Cd4ZnSeTe4 in I-4m2, (100) surface, 6.7 Å film by PET-MAD-S 1.6+D3(BJ) (machine-learned potential) => surface energy 0.4 J/m2
(110)-oriented GaCo₂V surface in Fm3̄m, film 8.0 angstroms in thickness by PBEsol => net magnetic moment 0.0 μB/atom
MoRu2Ni2 in I4mm, W substituting for Mo, 1 in 5 by PBEsol => density of states within about 0.4 eV of the Fermi level 1.228 states/eV per atom
ordered HfSb₀.₂₅As₀.₂₅P₀.₅ in P6̄m2 by HSE06 => density of states within about 0.2 eV of the Fermi level 0.167 states/eV per atom
Ga₂Au₆Ca in P3̄1m by PBEsol => density of states within about 0.4 eV of the Fermi level 0.328 states/eV per atom
(110)-oriented Ir₈Nb surface in I4/mmm, film 17.4 angstroms in thickness by HSE06 (remark: doubtful: it includes the strain energy of another functional's geometry) => surface energy 3.2 J/m2
Zn₂SrK₂S₄ in C2/m by PBEsol => lowest optical phonon at the zone centre (negative if imaginary) 57.05 cm⁻¹
TiCr2 in Fd-3m, Si substituting for Cr, 1 in 16 by r2SCAN => lattice constant a 6.825 Å, mean distance from the doped site to its 6 nearest neighbours 2.452 Å, change in volume per atom 0.066 %
Zn₅Hg₂Se₇ in Imm2 by mTASK => computed widest gap near the Fermi level 1.705 eV, computed gap between filled and empty levels 1.705 eV
(112̄0)-oriented Sr₂Ag₂PBi surface in P3m1, film 9.3 angstroms in thickness by PBEsol => ionization energy 3.9 eV
In₂Ag₃LiBa₂Ge₂ in Pmm2 by TM => density of states within about 0.4 eV of the Fermi level 0.564 states/eV per atom
MoNCl₃ in P1̄, two-dimensional crystal, 1L by HSE06 => electron affinity 5.8 eV